DFT results

elemental silicon, substitutional gallium next to the vacancy (Ga_{Si}–V_{Si}), charge -1, spin 1, about C3v symmetry, nucleus: Si with 4 Si at 2.35 to 2.37 Å, 2.37 Å from the atom with the most spin, mean of 6 alike by PBEsol on HSE06 geometries (remark: the isotropic part lacks core polarization) → isotropic HFCC of ²⁹Si -6.83 MHz, ²⁹Si anisotropic HFCC A_aniso (A∥ = A_iso + 2A_aniso) -2.15 MHz